PBEsol run on NiAgAl2 (space group R3m), +1.5% biaxial strain in the (0001) plane finished: calculated energy band gap = 0.00 eV